Simulation summary

Formula  Symmetry  System  Theory  Remark  Surface energy σ [J/m^2]  observed
Hf₃WO₈  Cmmm, No. 65  (010) slab, 10.4 Å film  GGA-PBE  -  0.76  -
SnHf3O8  Immm  (001) surface, 6.8 Å film  SevenNet-0 (machine-learned potential)  -  0.88  -
Co3Ni  P4/mmm  (110) surface, 6.9 Å film  MACE-MPA-0 (machine-learned potential)  -  2.53  -
Sc₂Ni₂Sn  P4/mbm, No. 127  (100) slab, 10.7 Å film  r²SCAN  doubtful: it includes the strain energy of another functional's geometry  1.51  -
CaCl2-type calcium bromide  Pnnm, No. 58  (001) slab, 6.5 Å film  PET-MAD-S 1.6 (machine-learned potential)  -  0.44  -
HfPdSi  Pnma, No. 62  (001) slab, 7.5 Å film  r²SCAN  -  2.52  -
Ti₂VC₃  Immm, No. 71  (001) slab, 9.0 Å film  GGA-PBEsol  -  3.77  -
cobalt  Fd-3m, No. 227  (001) slab, 4.3 Å film  EAM (force field)  -  3.22  Co (phase not stated): mean surface energy 2.282 J/m² (high temperature, printed temperature unit doubtful)
GeSi₂N₄  P2₁/m, No. 11  (010) slab, 4.4 Å film  GGA-PBEsol  -  2.74  -
nickel monoaluminide  R-3m, No. 166  (11-20) slab, 5.4 Å film  PET-OMat-S (machine-learned potential)  -  1.60  -
ordered Zr₀.₅Ti₀.₅C  R-3m, No. 166  (11-20) slab, 6.4 Å film  r²SCAN  doubtful: it includes the strain energy of another functional's geometry  3.28  -
trigonal tellurium  -  (0001) slab, 8.0 Å film  GGA-PBE  doubtful: it includes the strain energy of another functional's geometry  0.61  -
PbGeSSe  Pmn2₁, No. 31  (100) slab, 6.1 Å film  revTPSS  doubtful: it includes the strain energy of another functional's geometry  0.40  -
silica  C222₁, No. 20  (110) slab, 4.4 Å film  r²SCAN  -  0.67  SiO2 (amorphous): mean surface energy 0.259 J/m² (296 K, heat of solution)
IrRh₂  P-3m1, No. 164  (11-20) slab, 5.4 Å film  MACE-MPA-0 (machine-learned potential)  -  2.62  -
YbSi  Cmcm, No. 63  (001) slab, 9.6 Å film  r²SCAN  -  0.97  -
Pd₂Ni₃  C2/m, No. 12  (001) slab, 5.5 Å film  MEAM (force field)  -  1.72  -
ZrNiAl  P-62m, No. 189  (10-10) slab, 17.7 Å film  GGA-PBEsol  -  2.32  -
1T-Li₂MnO₂  -  (0001) slab, 15.7 Å film  rigid-ion Morse (force field)  -  0.69  -
tetragonal germanium disulfide  I-42d, No. 122  (110) slab, 9.8 Å film  rSCAN  doubtful: it includes the strain energy of another functional's geometry  0.58  -
reidite (zirconium silicate)  -  (001) slab, 13.3 Å film  GGA-PBE  -  0.84  -
antifluorite magnesium germanide  Fm-3m, No. 225  (111) slab, 11.0 Å film  GGA-PBE  doubtful: it includes the strain energy of another functional's geometry  0.57  -
γ-lithium iron(III) oxide  -  (001) slab, 4.2 Å film  PET-OMat-S (machine-learned potential)  not the ground state  0.87  -
InBP₂  P3m1, No. 156  (11-20) slab, 5.4 Å film  r²SCAN  -  0.30  -